Computed values

When Mg on Si's site in diamond cubic Si in Fd-3m (charge -2, no free-carrier scattering, 1e20 defects/cm³) is calculated with HSE06 (partly with r2SCAN force constants) + T-matrix and Boltzmann transport (remark: the same calculation in r2SCAN missed its lab check on dopants that give free carriers), the lattice thermal conductivity κL at 300 K in the mass-only approximation for defect scattering is 172 W/m-K and the κL (300 K, defect IFC perturbation only) is 92.5 W/m-K.